monoclinic HfO2(001) on amorphous SiO2, O atom (bonded to 1 H at 0.97 Å and 2 Si at 1.71 to 1.76 Å; bonded to the added H; 2.4 Å into the amorphous SiO2 from the interface) at interstitial H (charge +1; 3.3 Å into the amorphous SiO2 from the interface) in a stack by r2SCAN ΔSCF on HSE06 geometries (remark: atoms' shifts narrowly missed their lab check; one small model of the interface) -> core-level O 1s binding-energy shift (relative to the same atom without the defect) 4.01 eV
a-InGaZnO (In:Ga:Zn = 2:3:1), O atom (neighbours Ga at 1.82 Å (which has 4 O), Ga at 1.85 Å (5 O), In at 2.22 Å (6 O)), no defects, quench #3 by HSE06 ΔSCF on r2SCAN geometries (remark: not checked against measurements; a learned potential made the glass) -> core-level O 1s binding-energy shift (relative to its element's mean in the defect-free film) -0.26 eV
HfO<sub>2</sub> (amorphous) on WS<sub>2</sub> (monolayer), O atom (bonded to 2 Hf at 1.92 to 1.96 Å with an angle of 137°; 4.7 Å from the defect's centre; 6.6 Å into the amorphous HfO2 from the other interface) at an O vacancy (charge 0; 5.2 Å into the amorphous HfO2 from the interface) in a stack by PBEsol ΔSCF on HSE06+D3(BJ) geometries (remark: atoms' shifts narrowly missed their lab check; one small model of the interface) -> core-level O 1s binding-energy shift (relative to the same atom without the defect) -0.01 eV, initial-state part of the O 1s shift (relative to the same atom without the defect) 0.00 eV, final-state (screening) part of the O 1s shift (relative to the same atom without the defect) -0.01 eV
a-InGaZnO (In:Ga:Zn = 2:1:3), O atom (neighbours Ga at 1.89 Å (which has 5 O), Zn at 2.07 Å (4 O), In at 2.13 Å (5 O); 2.5 Å from the defect) at interstitial H (charge -1; as H on metal; nearest metals In at 1.8 Å, Ga at 1.9 Å, Zn at 2.5 Å, Zn at 3.2 Å and In at 3.3 Å) by HSE06 ΔSCF on r2SCAN geometries (remark: not checked against measurements; a learned potential made the glass; usually not the lowest form at this charge; includes a lasting rearrangement of the glass; without the cell's charged background, about 0.2 eV higher per unit of positive charge) -> core-level O 1s binding-energy shift (relative to its element's mean in the defect-free film) -0.84 eV
amorphous In-Ga-Zn oxide (In:Ga:Zn = 3:2:1), O atom (neighbours Ga at 1.86 Å (which has 5 O), Zn at 1.88 Å (3 O), In at 2.05 Å (5 O); 3.65 Å from the defect) at an O vacancy holding one H (charge +1; as H on metal; the missing O was bonded to 1 Ga and 3 Zn; nearest metals Ga at 1.8 Å, Zn at 2.1 Å, Zn at 2.4 Å, Zn at 2.5 Å and In at 3.2 Å) by HSE06 ΔSCF on r2SCAN geometries (remark: not checked against measurements; a learned potential made the glass; without the cell's charged background, about 0.2 eV higher per unit of positive charge) -> core-level O 1s binding-energy shift (relative to its element's mean in the defect-free film) 0.48 eV
a-InGaZnO (In:Ga:Zn = 2:1:1), O atom (of those within 4 Å) whose 1s level changes most at an O vacancy holding two H (charge 0) by r2SCAN ΔSCF (remark: not checked against measurements; a learned potential made the glass; some sites include a lasting rearrangement of the glass) -> core-level O 1s binding-energy shift (relative to its element's mean in the defect-free film, mean over 8 sites) 0.03 eV, core-level O 1s binding-energy shift (relative to its element's mean in the defect-free film, lowest of 8 sites) -0.50 eV, core-level O 1s binding-energy shift (relative to its element's mean in the defect-free film, highest of 8 sites) 0.63 eV, scatter (1σ) of the core-level O 1s binding-energy shift (over 8 sites) 0.36 eV
bixbyite indium sesquioxide (space group Ia-3, #206), O<sub>i</sub>–Ti<sub>In</sub> complex, charge -1, on the In site with 6 O at 2.13 to 2.23 Å, atom: O with 1 Ti at 1.81 Å and 2 In at 2.14 to 2.22 Å, part of the defect by HSE06 ΔSCF on r2SCAN geometries (remark: such values missed their lab check) -> core-level O 1s binding-energy shift (relative to the perfect crystal) -1.15 eV
indium zinc oxide (amorphous, 2 In per 1 Zn), O atom (neighbours In at 2.00 Å (which has 4 O), In at 2.12 Å (6 O), In at 2.16 Å (6 O); 2.0 Å from the defect) at an O vacancy (charge +2; the missing O was bonded to 3 In and 1 Zn; nearest metals In at 2.0 Å, Zn at 2.4 Å, In at 2.5 Å, In at 2.6 Å and Zn at 3.2 Å) by LAK ΔSCF on r2SCAN geometries (remark: not checked against measurements; a learned potential made the glass; without the cell's charged background, about 0.2 eV higher per unit of positive charge) -> core-level O 1s binding-energy shift (relative to its element's mean in the defect-free film) 0.27 eV
a-InGaZnO (In:Ga:Zn = 5:1:6), O atom (of a hydroxyl; neighbours Ga at 1.96 Å (which has 5 O), In at 2.18 Å (6 O), Zn at 2.33 Å (5 O); H at 0.974 Å; 0.97 Å from the defect) at interstitial H (charge -1; as a hydroxyl; nearest metals Zn at 2.4 Å, Zn at 2.4 Å, Zn at 2.4 Å, Ga at 2.6 Å and In at 2.7 Å) by r2SCAN ΔSCF (remark: a learned potential made the glass; it may ionize in a larger cell; metals trap two of the electrons, and in HSE06 such forms are almost never as stable as charge +1; includes a lasting rearrangement of the glass; without the cell's charged background, about 0.2 eV higher per unit of positive charge) -> core-level O 1s binding-energy shift (relative to its element's mean in the defect-free film) 1.77 eV
a-InGaZnO (In:Ga:Zn = 4:2:3), O atom (of those within 4 Å) whose 1s level changes most at an O vacancy holding one H (charge -1; with two electrons trapped on metals) by HSE06 ΔSCF on r2SCAN geometries (remark: not checked against measurements; a learned potential made the glass; without the cell's charged background, about 0.2 eV higher per unit of positive charge; most sites may ionize in a larger cell; some sites include a lasting rearrangement of the glass; most sites are probably less stable than at charge +1) -> core-level O 1s binding-energy shift (relative to its element's mean in the defect-free film, mean over 23 sites) -0.51 eV, core-level O 1s binding-energy shift (relative to its element's mean in the defect-free film, lowest of 23 sites) -1.75 eV, core-level O 1s binding-energy shift (relative to its element's mean in the defect-free film, highest of 23 sites) 0.59 eV, core-level O 1s binding-energy shift (relative to its element's mean in the defect-free film, mean over the 3 sites where it's bonded to 2 In, 1 Ga and 1 Zn) -0.21 eV, core-level O 1s binding-energy shift (relative to its element's mean in the defect-free film, mean over the 5 sites where it's bonded to 3 In) -0.96 eV, core-level O 1s binding-energy shift (relative to its element's mean in the defect-free film, mean over the 3 sites where it's bonded to 1 In, 1 Ga and 1 Zn) -0.52 eV
gallium zinc oxide (amorphous, 1 Ga per 2 Zn), O atom (of a hydroxyl; neighbours Zn at 1.94 Å (which has 4 O), Zn at 2.05 Å (4 O), Zn at 2.25 Å (3 O); H at 0.969 Å; 0.97 Å from the defect) at interstitial H (charge -1; as a hydroxyl; nearest metals Zn at 2.3 Å, Zn at 2.4 Å, Zn at 2.4 Å, Zn at 2.7 Å and Ga at 2.9 Å) by HSE06 ΔSCF on r2SCAN geometries (remark: a learned potential made the glass; it may ionize in a larger cell; metals trap two of the electrons, and in HSE06 such forms are almost never as stable as charge +1; includes a lasting rearrangement of the glass; without the cell's charged background, about 0.2 eV higher per unit of positive charge) -> core-level O 1s binding-energy shift (relative to its element's mean in the defect-free film) 1.38 eV
hydroxyl-terminated wurtzite ZnO(0001) with bridging OH at a surface density of 5.6 nm⁻², O atom (bonded to H and C, and to Zn of the surface; donating an H bond to O) of intact adsorbed hexafluoroacetylacetone (enol), surface concentration Γ = 0.92 nm⁻² by PBEsol ΔSCF on r2SCAN+rVV10 geometries (remark: not checked against measurements; the slab has an unscreened polarization field; a bond of the surface opens) -> core-level O 1s binding-energy shift (relative to O bonded to H and C in gaseous Hhfac) -4.40 eV
a-InGaZnO<sub>4</sub> cooled at a rate of 270 × 10¹² K/s, O atom (neighbours Ga at 1.84 Å (which has 4 O), Zn at 1.86 Å (4 O), Zn at 1.94 Å (4 O); 2.43 Å from the defect) at an O vacancy with one H 2.1 Å away (charge -1; as H on metal; the missing O was bonded to 1 Ga and 3 Zn; the metals nearest to the vacant site are Ga at 1.7 Å, Zn at 1.8 Å, Zn at 2.0 Å, Zn at 2.6 Å and Zn at 2.7 Å) by r2SCAN ΔSCF (remark: not checked against measurements; a learned potential made the glass; it may ionize in a larger cell; metals trap two of the electrons, and in HSE06 such forms are almost never as stable as charge +1; includes a lasting rearrangement of the glass; without the cell's charged background, about 0.2 eV higher per unit of positive charge) -> core-level O 1s binding-energy shift (relative to its element's mean in the defect-free film) -0.15 eV
clean h-La<sub>2</sub>O<sub>3</sub>(0001) surface, surface O atom (bonded to O and 4 La; 2.2 Å below the adsorbate-free surface's top heavy atom) beside reacted ClF3 (split into ClF (on La) and 2 × F (on La)), surface concentration Γ = 0.83 nm⁻² by PBEsol ΔSCF on r2SCAN+rVV10 geometries (remark: its lab check passed, but had no case like this; the substrate's O line converged slowly; other products may be lower; a little less sure, as it converged slowly) -> core-level O 1s binding-energy shift (relative to the substrate's own line) 2.92 eV
amorphous In-Ga-Zn oxide (In:Ga:Zn = 1:3:2), O atom (of those within 4 Å) whose 1s level changes most at an O vacancy (charge 0) by r2SCAN ΔSCF (remark: not checked against measurements; a learned potential made the glass; some sites include a lasting rearrangement of the glass) -> core-level O 1s binding-energy shift (relative to its element's mean in the defect-free film, mean over the 4 sites where it's bonded to 1 In, 2 Ga and 1 Zn) 0.45 eV, core-level O 1s binding-energy shift (relative to its element's mean in the defect-free film, mean over the 3 sites where it's bonded to 1 In, 1 Ga and 1 Zn) -0.26 eV
SiO2 on Si(001) under 1.5% biaxial compression, O atom (bonded to 2 Si at 1.60 to 1.62 Å with an angle of 146°; 3.3 Å from the defect's centre; 4.3 Å into the amorphous SiO2 from the other interface) at interstitial H (charge -1; 5.1 Å into the amorphous SiO2 from the interface) in a stack by HSE06 ΔSCF (remark: atoms' shifts narrowly missed their lab check; one small model of the interface) -> core-level O 1s binding-energy shift (relative to the mean line inside the amorphous SiO2 without the defect) -1.14 eV